Computed values

With scalar-relativistic ωB97M-V, we obtain for an isolated system of one neutral xenon atom and one neutral tantalum atom (lowest electronic state found, relative to the separate atoms) (remark: not checked against measurements; lacks spin-orbit coupling, which matters here) an E<sub>int</sub> at R = 3.25 Å of 0.091 eV and an E<sub>int</sub> at R = 3.5 Å of 0.021 eV.